Calculated properties

PBEsol run on TiSi3O8 in R-3m, R3m order with 12% unlike pairs finished: energy measured from that of the R3m ordering with an unlike-pair fraction of 50% = 14.39 meV atom⁻¹